First-principles data

With RPBE//rev-vdW-DF2, we obtain for the surface reaction CH$_2$CH(O)CCH_ads → CHCCH(CH)O_ads + H_ads on single-crystal Rh(100) (remark: not checked against measurements) a reaction energy at infinite separation of the adsorbed species of 0.08 eV. With r²SCAN ΔSCF on r²SCAN+rVV10 geometries, we obtain for a surface F atom (bonded to Zr of the adsorbate; 0.5 Å above the adsorbate-free surface's top heavy atom) beside reacted ZrCp(NMe2)3 (split into C9H17FN2Zr (with F from the slab, on F) and C2H6N (on Si)) on dimerized Si(100) (2×1) with a monolayer of F, one on each dimer atom (coverage = 0.85/nm2) (remark: its lab check passed, but had no case like this; other products may be lower) a F 1s core-level binding energy (CLBE, from the surface's pre-adsorption vacuum level, aligned to one measured peak) of 689.61 eV. With harmonic transition-state theory on rev-vdW-DF2, we obtain for the reaction SiHCl3* → SiHCl2* + Cl* on Si-terminated tetragonal MoSi2(112) precovered with 3.6 (Cp) per nm² (slab cell with a surface area of 1.65 nm²) (remark: this method missed its lab check on clean surfaces' barriers; the layer rearranges into a higher form than its reference, and a lower one may exist; the barrier may be too high, as the path starts above the reactants' lowest state; the search may have missed a lower arrangement of the layer; DFT didn't follow the whole path) a lg(k$_{rev}$/s⁻¹) at 300 °C, site-normalised, unit coverages of -2.5. Calculations on aqueous-phase silicon–nitrogen bond scission by two HF in silicon nitride modeled as the Si(NH$_2$)(OH)$_2$-N(SiH$_3$)$_2$ cluster (with 3 extra water molecules treated explicitly, 1 mol L⁻¹ preassembled etchant, via an associative pathway) with LC-ωPBE-D3(BJ)/SMD//B3LYP-D4 (remark: this method missed its lab check) yield a ΔG(INT3, adduct) vs. separated reactants at 25 °C of -37.5 kJ/mol, a ΔG$_{TS4}$ relative to the sum of the isolated reactants (transfer of 3 H, T = 25 °C) of -2.9 kJ/mol, a Gibbs free energy change from the separated reactants to the fourth intermediate (an adduct) at 25 °C of -51.5 kJ/mol, a Gibbs free energy of the fifth transition state (Si–N bond cleavage) relative to the separated reactants at 25 °C of -35.1 kJ/mol and a Gibbs free energy change from the separated reactants to the product complex at 25 °C of -85.7 kJ/mol. Calculations on the N-vacancy pair (N$_{\mathrm{O}}$–Vac$_{\mathrm{Al}}$) in theta-Al$_2$O$_3$ (charge 0, spin 1, on the Al site with 4 O at a mean 1.77 Å and the O site with 3 Al at a mean 1.83 Å, about Cs symmetry, nucleus: O with 4 Al at 1.84 to 1.99 Å, 2.55 Å from the atom with the most spin, mean of 2 alike) with r²SCAN on HSE06 geometries yield a nuclear quadrupole coupling constant of ¹⁷O of -0.94 MHz and a local spin population from Voronoi analysis of 0.021 electrons. Calculations on the reaction Ga-O + CH3OH → Ga-OCH3 + H-O of one molecule with one Ga-O bond in non-crystalline InGaZnO$_4$ (at one 1.86 Å bond picked as typical, with the attacked Ga bonded to 5 O, and the leaving O to 2 Ga, 1 In and 1 Zn at angles of 91°, 100° and 158° to the bond, at the transition state) with r²SCAN+rVV10 (remark: a learned potential made the glass; other bonds change too; the attacked bond doesn't fully break) yield an imaginary wavenumber ν̃‡ with the spectator glass atoms fixed of 353 cm^-1, a r(Ga_attacked–O_leaving) of 2.00 angstrom, a distance of the molecule's oxygen atom from the attacked gallium atom of 2.44 angstrom, an O–H distance (O from the molecule, H the transferred atom) of 1.16 angstrom and an O(leaving)–H(transferred) distance of 1.24 angstrom. With PBEsol, we obtain for the band of the bend of OH bonded to Hf and Si (mixed with the Si-O stretch of OH bonded to Si; bend of OH bonded to Si; 2 modes per cell) at the reacting site before the step Hf-O-H* + Ti(OMe)4 → Hf-O-Ti(OMe)3* + MeOH (earlier: HfCl4 binds at O-H and loses Cl as HCl, then H2O replaces the grafted group's Cl with OH, releasing HCl (three times)) on hydroxylated α-cristobalite SiO$_2$(101) (single silanols, 4.9 OH/nm²) (1.6 nm² per periodic cell) (remark: such values missed their lab check in r2SCAN+rVV10) an intensity-weighted mean harmonic frequency of 973 cm^-1. With r2SCAN, we obtain for an O atom (bonded to 2 In and 1 Ga; 3.98 Å from the defect) at interstitial H (charge +1; as a hydroxyl; nearest metals Zn at 2.4 Å, In at 2.5 Å, Zn at 2.5 Å, Ga at 2.6 Å and Zn at 2.7 Å) in a-InGaZnO (In:Ga:Zn = 3:2:1) (remark: not checked against measurements; a learned potential made the glass; without the cell's charged background, about 0.2 eV higher per unit of positive charge; with the core hole its sign may differ) a ΔE$_B$(O 1s, initial state) with respect to the pristine-film O average of 0.17 eV and an O 1s binding energy shift in the initial-state approximation, relative to the same atom without the defect of 0.09 eV. With r²SCAN+rVV10, we obtain for a freestanding HfO$_2$ membrane with (111) faces and 6 cation layers, derived from the polar oIII polymorph (Pca2_1) (polar axis c, with 1 × (OH⁻ added on the positive face and H⁺ added on the negative face), doped with 1 Si for Hf per 45 Å² cell, dopants in the outermost cation layer at the polarization's negative face) (remark: not checked against measurements; includes a lasting rearrangement of the host) a mean CN_eff(Si) of 4.0, an average nearest-neighbor bond length of Si of 1.642 angstrom, a mean net atomic charge of Si from Bader analysis of 3.20 e and a mean change of the bond vectors well away from the dopants of 0.00 angstrom. With HSE06, we obtain for Cr incorporated on the Hf sublattice in HfO$_4$Zr [Pc] (polar orthorhombic phase, Hf and Zr in alternate (001) planes, charge +1, spin 1/2, about C1 symmetry, nucleus: O with 2 Zr at 2.12 to 2.39 Å, 1 Cr at 2.13 Å and 1 Hf at 2.26 Å, 2.13 Å from the atom with the most spin) (remark: may be spin-contaminated) an oxygen-17 hyperfine interaction tensor eigenvalue closest to zero of 1.99 MHz, a principal component of A(¹⁷O) with the second-largest magnitude of -2.69 MHz, a principal component of A(¹⁷O) with the largest absolute value of 7.87 MHz and a core-polarization contribution to the ¹⁷O isotropic hyperfine coupling constant of -1.07 MHz. Calculations on the H-decorated V_O near the interface between amorphous Al$_2$O$_3$ and monolayer WSe$_2$ (d$_{int}$ = 1.7 Å (in a-Al$_2$O$_3$, from interface #1)) with r²SCAN+rVV10 (remark: one site in one model; shallow levels aren't counted) yield a lowest-energy charge state throughout the monolayer WSe$_2$ gap of 1 e. Calculations on an In atom (bonded to 6 O at 2.11 to 2.54 Å) in amorphous In-Zn mixed oxide with a molar In-to-Zn ratio of 5:1 (defect-free quenched configuration #5) with HSE06 on r²SCAN geometries (remark: such values missed their lab check, which had only other elements; a learned potential made the glass) yield a C_Q (e²qQ/h) of ¹¹⁵In of -268 MHz. Calculations on the gas-phase dissociative electron attachment e⁻ + YH(NEtMe)2 → YH(NEtMe)⁻ + NEtMe with B2GP-PLYP-D3(BJ)//ωB97X-D3(BJ) (remark: not checked against measurements) yield a thermodynamic energy threshold E$_{thr}$ at 0 K of 3.02 eV. With HSE06//r²SCAN+rVV10, we obtain for the removal of one surface atom as InI(g) on initially bare InP(110), after adsorbing 2.7 I per nm² (1.47 nm² cell) (remark: not checked against measurements; a rebuilt layer, which a real surface needn't reach; an upper bound) an E$_{removal}$ (easiest site found, any ligands from the surface) of 2.28 eV. With r²SCAN-D4//ωB97X-D3(BJ), we obtain for the gas-phase reaction Rh(C$_2$H$_4$)$_2$(acac) + H$_2$S → RhH(C$_2$H$_4$)$_2$(acac)(SH) (acac: acetylacetonate) (remark: the same calculation in ωB97M-V missed its lab check on activation energies) an enthalpy of activation at 298 K (singlet pathway, from separated reactants) of 38.3 kJ/mol. Calculations on the B-vacancy pair (B$_{\mathrm{Al}}$–Vac$_{\mathrm{Al}}$) in wurtzite AlN [P6$_3$mc] (charge -1, spin 1, about C1 symmetry, nucleus: N with 1 B at 1.59 Å and 2 Al at 1.94 to 1.95 Å, with the most spin) with HSE06 yield a net p-electron spin within the atom's projector augmented-wave sphere of 0.523 electrons. Calculations on a surface Ga atom (bonded to 3 N, and to O of the adsorbate; 0.1 Å below the adsorbate-free surface's top heavy atom) beside intact adsorbed Mo(CO)6 on bare GaN(10-10) (coverage 1.01 per nm²) with r²SCAN ΔSCF on r²SCAN+rVV10 geometries (remark: its lab check passed, but had no case like this; its calibration, in a metal, may not carry over) yield a Ga 2p3/2 core-level binding energy (CLBE, from the surface's pre-adsorption vacuum level, aligned to one measured peak) of 1121.99 eV. Calculations on an orthorhombic (Pca2_1) Hf$_{0.5}$Zr$_{0.5}$O$_2$(001) ferroelectric capacitor with W(110) electrodes at zero bias (thickness 8 cation planes, ordered alloy, bcc W electrodes strained onto the film, abrupt single-domain, P with respect to cubic fluorite, top interface with its first electrode layer replaced by Nb, P directed away from the top) with RPBE on r²SCAN+rVV10 geometries (remark: not checked against measurements) yield a normal component of the electric field within the film (negative if directed against the polarisation) of 4.6 MV/cm. With r2SCAN, we obtain for Si diffusion along the coincidence interface of Cu(111) with Si-terminated 3C-SiC(111) (13:9 lattice match, 13.9° rotation, strains of -1.4% and -1.4% in SiC) (remark: this method missed its lab check; an idealized interface; may depend on the cell's width) a migration energy of the Si interstitial or interstitialcy along [$\bar{1}$01] of 0.94 eV and a migration energy of the Si interstitial or interstitialcy along [1$\bar{2}$1] of 0.94 eV. With rev-vdW-DF2 on r²SCAN+rVV10 geometries, we obtain for Nb adatom on a free-standing 1T-HfS$_2$ monolayer containing a single top-layer S vacancy (remark: the same calculation in r2SCAN+rVV10 missed its lab check) a −ΔE$_{ads}$ at the most stable site, relative to the free atom of 5.63 eV, an E$_{TS}$ − E$_{free}$ atom for penetration through the sheet of -3.24 eV, an energy at the most stable site relative to an adatom on the pristine sheet of -0.37 eV and a relative energy of the pass-through transition state (zero: adatom on pristine sheet) of 2.03 eV. With r2SCAN, we obtain for Ti diffusion along the Σ5 (001) twist grain boundary in bcc Mo (remark: this method missed its lab check) an E$_{seg}$ relative to the most stable bulk Mo site (negative = bound) of 0.12 eV. With PBEsol, we obtain for rs-Al$_{0.67}$Sc$_{0.33}$N with 2.08 cation% Zn and 2.08 cation% Ti (stress-free, Al$_{30}$Sc$_{16}$TiZnN$_{48}$ SQS supercell, one configuration) (remark: the same calculation in HSE06 missed its lab check) a calculated band gap E$_g$ (counting any defect levels) of 1.0 eV. With r2SCAN, we obtain for an O atom (bonded to 1 Ga and 3 Zn at 1.87 to 2.15 Å) in amorphous Ga-Zn oxide (Ga:Zn = 1:5) (defect-free, quenched sample 5) (remark: such values missed their lab check; a learned potential made the glass) a NQCC C_Q for ¹⁷O of 3.03 MHz and an asymmetry parameter of the nuclear quadrupole interaction of 0.73. Calculations on an O atom (bonded to 2 Ga and 1 Zn at 1.83 to 2.00 Å) in a-InGaZnO (In:Ga:Zn = 2:1:2) (defect-free quenched configuration #6) with HSE06 on r²SCAN geometries (remark: such values missed their lab check; a learned potential made the glass) yield a NQCC C_Q for ¹⁷O of 4.99 MHz. Calculations on gaseous Fe(iPr-amd)2 (name: bis(N,N'-diisopropylacetamidinato)iron) with G0W0@ωB97X-D3(BJ)//ωB97X-D3(BJ) (remark: not checked against measurements) yield a binding energy of the occupied level numbered 31 from the HOMO, degenerate sets counted once of 13.8 eV, a binding energy of the occupied level numbered 32 from the HOMO, degenerate sets counted once of 14.0 eV, a binding energy of the occupied level numbered 33 from the HOMO, degenerate sets counted once of 14.4 eV, a binding energy of the occupied level numbered 34 from the HOMO, degenerate sets counted once of 14.4 eV, a binding energy of the occupied level numbered 35 from the HOMO, degenerate sets counted once of 14.9 eV and a binding energy of the occupied level numbered 36 from the HOMO, degenerate sets counted once of 15.1 eV. Calculations on a WS$_2$ monolayer on a polar α-In$_2$Se$_3$ monolayer (polar dipole away from WS$_2$ → toward WS$_2$, √7×√7 on 2×2 rotated 19°, polar layer strained) with HSE06-D3(BJ) on r²SCAN+rVV10 geometries (remark: not checked against measurements) yield an area-normalized energy change of 1.38 meV/Å² and a Δ[φ(vacuum above) − φ(vacuum below)] of 2.493 V. With HSE06 ΔSCF on r²SCAN+rVV10 geometries, we obtain for an Al atom (in C3H8AlO2; bonded to 2 O, and to 2 O of the surface) of the adsorbed product of the step O-AlMe(OiPr)* + H2O → O-Al(OH)(OiPr)* + CH4 (earlier: AlMe2(OiPr) monomer binds at O-H and loses Me as CH4) on hydroxylated hexagonal La2O3(0001), with 10.0 OH per nm² (coverage 0.83 per nm²) (remark: its lab check passed, but had no case like this; one of several forms of this termination; the surface is metastable, as it has a lower form; its calibration, in a metal, may not carry over; the product may have lower forms; a little less sure, as it converged slowly) an Al 2p3/2 core-level binding energy (CLBE, from the surface's pre-adsorption vacuum level, aligned to one measured peak) of 77.18 eV. With ωB97M-V/SMD//B3LYP-D4, we obtain for the hafnium silicate model compound SiF$_3$-OHf(OH)$_3$ undergoing Si–O rupture through acidic hydrolysis with H$_3$O⁺ in aqueous medium (plus 3 explicit H2O, etchant conc. 1 M, proceeding associatively) (remark: this method missed its lab check; the metal has fewer neighbors than in many solids, so may react far more easily than its film; the metal may hold too few waters; forms with a further bridge, which can be much lower, were left out) a gas-phase electronic component of the free-energy barrier at 25 °C of 174.3 kJ/mol, a continuum solvation correction ΔΔG_solv to the free-energy barrier at 25 °C of -123.6 kJ/mol, a zero-point vibrational energy (ZPVE) contribution to the Gibbs energy of activation at 25 °C of -9.9 kJ/mol, a thermal enthalpy part of the Gibbs energy barrier at 25 °C of -4.2 kJ/mol and a −TΔS contribution to ΔG‡ at 25 °C of 9.0 kJ/mol. With PBEsol on r²SCAN geometries, we obtain for vacancy-mediated Bi diffusion in Ir [Fm$\bar{3}$m] (replacing iridium, with an iridium-site vacancy as its partner) (remark: not checked against measurements) a migration energy for three-dimensional diffusion of 2.84 eV, a highest saddle-point energy for solute jumps, relative to the most stable solute–vacancy pair of 0.64 eV and a binding energy of the solute–vacancy pair (positive values mean binding) of 0.88 eV. Calculations on La on Ca's site next to a vacancy of F in CaF2 [Fm-3m] (charge 0) with r2SCAN yield a mean Bader charge on 3 F atoms at 2.4 Å from the defect centre of -0.85 e, a mean Bader charge on 3 Ca atoms at 2.9 Å from the defect centre of 1.58 e, a mean Bader charge on 3 F atoms at 3.0 Å from the defect centre of -0.84 e, a mean Bader charge on 3 F atoms at 3.6 Å from the defect centre of -0.87 e, a QTAIM charge of a single F atom 3.7 Å away from the defect centre of -0.85 e and a mean Bader charge on 2 F atoms at 4.0 Å from the defect centre of -0.85 e. With HSE06 on r²SCAN geometries, we obtain for a Ga atom (bonded to 4 O at 1.82 to 1.88 Å) (the highest in coupling of 3 such) in amorphous Ga-Zn mixed oxide with a molar Ga-to-Zn ratio of 1:1 (defect-free quenched configuration #4) (remark: such values missed their lab check; a learned potential made the glass) a C_Q(⁷¹Ga) of 13.8 MHz. With RPBE//rev-vdW-DF2, we obtain for CH$_2$CH(ads) → CH$_2$C(ads) + H(ads) on Al-terminated NiAl(100) (remark: not checked against measurements) a reaction energy at infinite separation of the adsorbed species of 0.32 eV.